First-principles data

[RPBE//rev-vdW-DF2] the reaction CNH2* → NH2* + C* on Si-terminated IrSi(011) (axes b < a < c) (remark: not checked against measurements): energy change of the surface reaction, each species adsorbed on its own = 0.54 eV